DFT results

## LiCuC2 [P4/mmm]
SevenNet-l3i5 (machine-learned potential) results
frequency of the lowest Γ-point optical mode (negative values denote imaginary frequencies): 107.3 1/cm